CsPb2Cl5 (space group Immm), (100) face, 8.7 Å film; DFT (r2SCAN); nearest-neighbor distance averaged over all atoms 2.877 Å; film thickness (nucleus to nucleus) 7.790 Å; minimum interatomic distance 2.754 Å
Fe5Al (space group C2/m); r2SCAN+rVV10; D(E) averaged from about 0.4 eV below to about 0.4 eV above E_F 0.564 states/eV per atom; spin polarization near the Fermi level -36.49 %; maximum local spin moment 2.762 μ_B
BaCuSeF (space group P4/nmm), (100) face, 8.3 Å film; SevenNet-l3i5+D3(BJ) (machine-learned potential); surface energy σ 0.55 J/m²
K2Y4Cu4Se9 (space group C2/m), V_K (q = 0) center, 38-atom cell, from the pure elements; SG4 (remark: doubtful: it includes the strain energy of another functional's geometry); E_form 2.66 eV
V7Mo2 (space group C2/m), (100) surface, 4.5 Å film; DFT (PBEsol); electron work function 3.77 eV
Pd4AuZn5 (space group P4/mmm); PET-OMat-S (machine-learned potential); E_form -0.50 eV per atom
Zr2Sn (space group Pnma), (100) face, 11.8 Å film; WC; D(E) averaged from about 0.2 eV below to about 0.2 eV above E_F 1.140 states/eV per atom
MnFeNi2 (space group R3m), (11-20) face, 6.1 Å film; DFT (PBEsol) (remark: doubtful); electron work function 4.34 eV
Cr3Si-type Mo3Sn, Be_Sn center, 1 in 8; MACE-MPA-0 (machine-learned potential); energy of substitution -0.01 eV
BiVO4 (space group Pnna), W substituting for V, 1 in 8; DD-r2SCANH; calculated maximum bandgap in the neighbourhood of the Fermi energy 1.891 eV; calculated energy of the lowest unoccupied state relative to the highest occupied state 0.893 eV; cell spin magnetic moment 1 μ_B; maximum local spin moment 0.462 μ_B
NaLiCa2In2F12 (space group P3); hybrid DFT (HSE06); calculated bandgap 6.74 eV
TiPdIn (space group P-62m); DFT (r2SCAN); E_form -0.48 eV per atom
Au5Cu3 (space group P4/mmm), (110) face, 8.0 Å film; EAM (force field); surface energy σ 1.24 J/m²
Sc6In2N (space group Fm-3m), In_i (q = 0) center, 36-atom cell; optPBE-vdW; D(E) averaged from about 0.4 eV below to about 0.4 eV above E_F 0.927 states/eV per atom
InBi (space group P4/nmm), Hf substituting for In, 1 in 16; r2SCAN+rVV10; D(E) averaged from about 0.4 eV below to about 0.4 eV above E_F 0.265 states/eV per atom
PdAg15 (space group P-6m2), Ag_i (q = 0) center, 32-atom cell; DFT (r2SCAN); largest displacement magnitude among host-lattice atoms 0.574 Å
In3Se2S (space group P3m1); HSE06+D3(BJ); calculated maximum bandgap in the neighbourhood of the Fermi energy 1.277 eV; calculated energy of the lowest unoccupied state relative to the highest occupied state 1.277 eV
MgLu2TiO6 (space group R-3); HISS; calculated lowest direct band-gap energy E_dir 5.969 eV; hole effective mass (harmonic mean over directions) 0.930 m_e
Co5Ag2Cu (space group P3m1); PBEsol+DMFT; max. long-lived d moment (PM state) 1.361 μ_B; maximum instantaneous local moment of a d shell 1.780 μ_B
CrMnAl (space group I4mm), (100) surface, 5.7 Å film; DFT (PBEsol) (remark: doubtful: the cell's symmetry or starting geometry may have kept it from a lower structure); surface energy σ 3.20 J/m²
Nb2N3 (space group Pnma); HISS; calculated bandgap 0.00 eV
IrBiP (space group P2_1/c), (001) face, 8.8 Å film; vdW-DF3-opt1; electron work function 4.71 eV
CdO (cadmium(II) oxide) (space group Fm-3m), Er_Cd center, 1 in 16; SevenNet-l3i5 (machine-learned potential); energy of substitution -5.69 eV
Cu5AsSe6 (space group C2/m), V_Se (q = 0) center (site 2 of 2), 36-atom cell; v2-sregTM; D(E) averaged from about 0.4 eV below to about 0.4 eV above E_F 0.461 states/eV per atom